Simulation summary

formula & case & theory & remark & change in defect formation energy at +2% biaxial strain in the (001) plane for charge state 0 [meV] \\
\hline
sapphire (Al$_2$O$_3$) & defect pair of fluorine at the oxygen position and zirconium at the aluminum position, lowest formation energy configuration for each q & hybrid DFT (HSE06) & the spin is unsure; a charge isn't stable at this strain; not checked against measurements & -597 \\